First-principles data

ZnSiAs2 in R3m, biaxially strained by +2% in the (11-20) plane / DFT (PBEsol) / lowest optical phonon at the zone centre (negative if imaginary): 63.06 cm⁻¹
RbK3N4F2 in Cm / r2SCAN+SOC / volume: 19.1 Å³ per atom
PdGe in P4/nmm / DFT (r2SCAN) / formation energy: -0.35 eV per atom
Rb2ICl in Amm2 / hybrid DFT (HSE06) / volume: 44.1 Å³ per atom
MgTiRhTl in F-43m / TM / mean electron effective mass: 1.28 electron masses
YWN3 in R3c, -3% strain along [11-20], no Poisson relaxation / PET-OMat-S+D3(BJ) (machine-learned potential) / energy relative to the unstrained cell: 13.66 meV/atom / uniaxial stress, positive in tension: -12.34 GPa
V5Mo in P4/mmm / DFT (PBEsol) / density of states within about 0.2 eV of the Fermi level: 1.426 states/eV per atom
ScBiO2I2 in P4mm, with the lattice vectors of YBiO2I2 / TASK / calculated band gap: 2.82 eV
SnPb3Cl8 in Cm / DFT (PBEsol) / longitudinal speed of sound in a polycrystal: 2.708 km/s / transverse speed of sound in a polycrystal: 1.346 km/s / elastic Debye temperature: 147.1 K
Ta3V in Cmcm / MACE-MPA-0 (machine-learned potential) / volume: 17.1 Å³ per atom
Ti3Mo2Al in P4/mmm / DFT (r2SCAN) / lattice constant a: 3.228 Å / lattice constant c: 9.212 Å / density: 6.271 g/cm³ / mean distance to the nearest neighbour: 2.707 Å
Ge2C in Imm2 / DFT (PBEsol) / volume: 14.9 Å³ per atom
Ti2PtAu in Cmmm / MACE-MPA-0 (machine-learned potential) / bulk modulus: 168 GPa
HfTaNbCu in F-43m, with the lattice vectors of HfTaNbIr / DFT (LDA) / density of states within about 0.2 eV of the Fermi level: 0.789 states/eV per atom / mean Fermi velocity: 3.866 10⁵ m/s
TiPtS2Se2 in P-3m1, pressure: 6 GPa / r2SCAN+rVV10 / volume: 18.3 Å³ per atom
NiVF6 in R-3 / DFT (PBEsol) (remark: not the ground state) / net magnetic moment: 0.37 μB per atom